Calculated properties

[r2SCAN meta-GGA] substitutional Ru on the W sublattice at the (211) twin boundary in C11b WSi2, W-site substitution at the site of greatest compression, GB area per solute 0.85 nm² (remark: not checked against measurements): segregation energy from a substitutional site in bulk WSi2 (negative if bound) = -0.43 eV
[r2SCAN meta-GGA] Mn substituting for W at the coincidence interface of tetragonal WSi2(110) with Si-terminated 3C-SiC(111), one solute atom per 0.71 nm², matched at 4:9 surface cells, rotated by 0.2°, SiC strained by -1.7% and -2.5% (remark: not checked against measurements; an idealized interface, with no sites tried inside the SiC): segregation energy from a substitutional site in bulk WSi2 (negative if bound) (most stable site) = -1.08 eV